Calculated properties

[LAK on r²SCAN geometries] a-InGaZnO4 cooled at a rate of 270 × 10¹² K/s, O atom (bonded to 2 In and 1 Zn; 3.25 Å from the defect) at interstitial H (charge +1; as a hydroxyl; nearest metals Ga at 2.5 Å, In at 2.7 Å, Zn at 3.0 Å, In at 3.2 Å and Ga at 3.6 Å) (remark: such values missed their lab check; a learned potential made the glass): ¹⁷O quadrupolar coupling constant C_Q = 5.13 MHz